First-principles data

europium dicarbide (EuC2) (I4/mmm), (100) surface plane, 7.6 Å film
functional: DFT-HSE06
remark: doubtful: it includes the strain energy of another functional's geometry
specific surface energy: 0.85 J m-2

BaCa2Au2 (100) surface (I4/mmm), 7.2 Å film
functional: SevenNet-0 (machine-learned potential)
specific surface energy: 0.29 J m-2

HfTi2Si2 (101) surface (P4/mbm), 10.5 Å film
functional: DFT-HSE06
remark: doubtful: it includes the strain energy of another functional's geometry
specific surface energy: 2.52 J m-2

FrCdP (100) surface (P4/nmm), 20.2 Å film
functional: DFT-HSE06
specific surface energy: 0.36 J m-2

Mg6Pd5Sn (001) surface (Immm), 13.3 Å film
functional: PET-OMAD-S (machine-learned potential)
specific surface energy: 1.14 J m-2

Nb4ZnSi (101) surface (P4/mcc), 5.9 Å film
functional: DFT-PBEsol
specific surface energy: 2.55 J m-2

PtAg2Cu4 (11-20) surface (R3m), 6.8 Å film
functional: EAM (force field)
specific surface energy: 1.60 J m-2

Ba2AgCu (010) surface (P2_1/m), 4.6 Å film
functional: DFT (LDA)
remark: doubtful: it includes the strain energy of another functional's geometry
specific surface energy: 0.78 J m-2

Mg2RhAu (110) surface (Fm-3m), 4.5 Å film
functional: DFT-HSE06
remark: doubtful: it includes the strain energy of another functional's geometry
specific surface energy: 1.13 J m-2

V4CrCo (110) surface (P4/mmm), 8.2 Å film
functional: DFT-r2SCAN
specific surface energy: 2.89 J m-2

TiGaAl (001) surface (I4_1/amd), 18.0 Å film
functional: r2SCAN+SOC
specific surface energy: 1.74 J m-2

Li3AlGa2O6 (010) surface (Cm), 13.8 Å film
functional: DFT-HSE06
specific surface energy: 0.76 J m-2